First-principles data

r2SCAN meta-GGA gives trigonal Mn₂NiPt₉ in P-3m1, trigonal (under biaxial strain of +1.6% in the (0001) plane) a net spin moment of 0.91 Bohr magnetons per atom.
rSCAN gives L12 MnNi₃ in Pm-3m, cubic (under biaxial strain of -1.6% in the (001) plane) a net spin moment of 1.37 Bohr magnetons per atom. Experiment gives unstrained Ni0.75Mn0.25 (Pm-3m) a saturation moment per atom of 1.02 μB (atomically ordered).
r2SCAN meta-GGA predicts that tetragonal Fe₂GeS₄ in I-42m, tetragonal has a net spin moment of 0.00 Bohr magnetons per atom.
rVV10 predicts that trigonal MnNi₂O₆ in P-31m, trigonal has a net spin moment of 0.33 Bohr magnetons per atom.
HSE06 hybrid DFT predicts that hexagonal TlCoCl₃ in P6₃/mmc, hexagonal has a net spin moment of 0.60 Bohr magnetons per atom.
HLE17 gives trigonal CoBi₂O₆ in P-31m, trigonal ([0001] axis strained uniaxially by +0.8%) a net spin moment of 0.33 Bohr magnetons per atom.
vdW-DF-cx gives rhombohedral ZrMoTiTe₆ in R3, rhombohedral a net spin moment of 0.12 Bohr magnetons per atom.
HISS gives Cu3Au-type Mn₃Ge a net spin moment of 3.39 Bohr magnetons per atom. When Mn3Ge (D0_22, I4/mmm) is measured, the saturation moment per atom is 0.23 μB (298 K, composition Mn3.4Ge).
r2SCAN+rVV10 gives cubic MoCo₃ in Pm-3m, cubic a net spin moment of 0.29 Bohr magnetons per atom.
r2SCAN meta-GGA gives cubic Co₂AlSi in Fm-3m, cubic a net spin moment of 0.31 Bohr magnetons per atom.
DFT (PBEsol) predicts that hexagonal KGdPo₂ in P6₃/mmc, hexagonal has a net spin moment of 1.75 Bohr magnetons per atom.
AM05 predicts that cubic V₃Ag in Pm-3n, cubic has a net spin moment of 0.18 Bohr magnetons per atom.
DFT (PBEsol) gives FeSb2 in I4/mcm (on the lattice of FeBi2) a net spin moment of 0.81 Bohr magnetons per atom.
mBEEF gives hexagonal Nd₂Ni₂GeSi in P-6m2, hexagonal a net spin moment of 1.29 Bohr magnetons per atom.
DFT-LDA gives trigonal HfCrSi₂C₄ in P3m1, trigonal (at the lattice parameters of HfMoSi₂C₄) a net spin moment of 0.23 Bohr magnetons per atom.
rVV10+SOC predicts that triclinic MnC₂N₂S₂ in P-1, triclinic has a net spin moment of 0.00 Bohr magnetons per atom.
DFT-LDA gives FeIr2Rh in I-4m2 (at 2 GPa) a net spin moment of 0.40 Bohr magnetons per atom.
DFT-LDA gives orthorhombic MnNiO₂ in Cmmm, orthorhombic (at 8 GPa) a net spin moment of 1.05 Bohr magnetons per atom.
rVV10 predicts that trigonal Mo₂SSe₂Te in P3m1, trigonal (at the lattice parameters of Sn₂SSe₂Te) has a net spin moment of 0.67 Bohr magnetons per atom.
DFT-LDA gives orthorhombic Co₄CuAgAl₂ in Cmmm, orthorhombic a net spin moment of 0.50 Bohr magnetons per atom.
HSE06 hybrid DFT gives tetragonal CrRh₄CuGa₂ in P4/mmm, tetragonal a net spin moment of 0.00 Bohr magnetons per atom.
PBEsol+SOC predicts that monoclinic VCdBr₄ in C2/m, monoclinic has a net spin moment of 0.50 Bohr magnetons per atom.
HSE06 hybrid DFT predicts that monoclinic CuCo₂Ni₂ in C2/m, monoclinic (remark: doubtful: the cell isn't fully relaxed) has a net spin moment of 1.13 Bohr magnetons per atom.
TM gives rhombohedral Bi₂RuAlO₆ in R-3, rhombohedral a net spin moment of 0.10 Bohr magnetons per atom.